Simulation summary

Q: What does r2SCAN meta-GGA give for monoclinic C3 Mo1 V2 W1 [Cm, monoclinic]?
A: The unscreened plasma energy of free electrons is 4.22 eV, the least unscreened plasma energy over polarisations is 3.50 eV, the sunlight absorbed by an opaque piece is 40 %, the daylight through a 10 nm film is 21 %, the width of hyperbolic range is 0.00 eV and the mean interband ε2 from 800 to 2500 nm is 47.

Task: estimate the r2SCAN meta-GGA result for CaMg4Pt2 [P42/mnm].
Answer: unscreened plasma energy of free electrons 5.08 eV, least unscreened plasma energy over polarisations 4.83 eV, lowest plasmon 7.92 eV, plasmonic quality −ε1/ε2 at 633 nm 0.78, sunlight absorbed by an opaque piece 31 % and daylight through a 10 nm film 31 %

Q: What does r2SCAN meta-GGA give for tetragonal Au1 Ca2 Rh3 Sn4 [P-4m2, tetragonal]?
A: The unscreened plasma energy of free electrons is 4.39 eV, the least unscreened plasma energy over polarisations is 3.36 eV, the lowest plasmon is 11.98 eV, the plasmonic quality −ε1/ε2 at 633 nm is 0.60, the sunlight absorbed by an opaque piece is 35 % and the daylight through a 10 nm film is 42 %.

Q: What does r2SCAN meta-GGA give for tetragonal Ag2 Cu1 Ga1 Se4 [I-4, tetragonal]?
A: The unscreened plasma energy of free electrons is 2.87 eV, the lowest plasmon is 1.95 eV, the width of clear window above plasmon is 0.00 eV, the sunlight absorbed by an opaque piece is 56 %, the daylight through a 10 nm film is 91 % and the width of hyperbolic range is 0.00 eV.

Task: estimate the r2SCAN meta-GGA result for orthorhombic Dy1 Pd2 Si1 [Pnma, orthorhombic].
Answer: unscreened plasma energy of free electrons 2.46 eV, least unscreened plasma energy over polarisations 1.93 eV, lowest plasmon 15.45 eV, sunlight absorbed by an opaque piece 46 %, daylight through a 10 nm film 24 % and width of hyperbolic range 0.00 eV

Q: What does r2SCAN meta-GGA give for YbZn13 [Fm-3c]?
A: The unscreened plasma energy of free electrons is 3.53 eV, the lowest plasmon is 11.72 eV, the plasmonic quality −ε1/ε2 at 633 nm is 0.08, the sunlight absorbed by an opaque piece is 32 %, the daylight through a 10 nm film is 9 % and the mean interband ε2 from 800 to 2500 nm is 52.

Q: What does r2SCAN meta-GGA give for hexagonal Co3 Cu1 Zr2 [P63/mmc, hexagonal]?
A: The unscreened plasma energy of free electrons is 2.97 eV, the least unscreened plasma energy over polarisations is 2.35 eV, the lowest plasmon is 16.44 eV, the plasmonic quality −ε1/ε2 at 633 nm is 0.24, the sunlight absorbed by an opaque piece is 37 % and the daylight through a 10 nm film is 17 %.

Task: estimate the r2SCAN meta-GGA result for cubic Al3 Np1 [Pm-3m, cubic].
Answer: unscreened plasma energy of free electrons 3.66 eV, lowest plasmon 15.55 eV, sunlight absorbed by an opaque piece 42 %, daylight through a 10 nm film 18 % and mean interband ε2 from 800 to 2500 nm 35